Calculated properties

Calculations on BaLi₂I₄ (No. 12) with PBEsol yield a ⟨ε∞⟩ of 3.465 and a mean long-wavelength refractive index of 1.861. With r2SCAN+SOC, we obtain for Cr₂YSiP (No. 107) (remark: not the ground state) an electronic DOS in a window of about ±0.2 eV centered on the Fermi energy of 0.590 states/eV per atom, a maximum local spin moment of 2.474 μB and a maximum absolute local orbital moment of 0.006 μB.